Calculated properties

[HSEsol] Y₂SnS (R3̄m): volume per atom = 24.0 Å³/atom
[r2SCAN+D3(BJ)] orthorhombic ZnSiN2 (Pna21), -1% biaxial strain in the (001) plane: minimum optical phonon frequency ω_min at the Γ point (imaginary modes negative) = 147.6 cm-1, direction-averaged optical dielectric constant = 4.764, polarization-averaged long-wavelength refractive index = 2.183 [experimental value: ZnSiN2 (Pna21): refractive index 2.205 (film, at 676.4 nm, along c, TE max guided mode, assumed to be n_z)]
[optB88-vdW] InSbTe₃ (R3m), +4.5% shear strain between [1-100] and [0001] (remark: without LO-TO splitting): highest phonon wavenumber at q = 0 (without LO–TO splitting) = 158 cm-1
[rVV10] Zr3TiS8 (R-3m), at 8 GPa: theoretical Eg = 0.00 eV